Calculated properties

## Ba₂ZnN₂ in I4/mmm, #139, neutral lithium interstitial defect (Liᵢ), vs. pure elements, 25 atoms/cell
MACE-MPA-0 (machine-learned potential) results
ΔE_f: 0.77 eV

## Ca₂SbAt in R3̄m, #166, neutral astatine monovacancy (VAt), vs. pure elements, 28 atoms/cell
mBEEF results
remark: doubtful: it includes the strain energy of another functional's geometry
ΔE_f: 3.71 eV

## Nb₃TiC₂Sn₂ in P3m1, #156, neutral antisite titanium on the niobium sublattice (TiNb) (site 3 of 3), vs. pure elements, 32 atoms/cell
PET-MAD-S 1.6 (machine-learned potential) results
ΔE_f: -0.62 eV

## Fe₂AlSi in Pm3̄m, #221, neutral silicon monovacancy (VSi) (site 1 of 2), vs. pure elements, 32 atoms/cell
TM results
remark: doubtful: it includes the strain energy of another functional's geometry
ΔE_f: 3.21 eV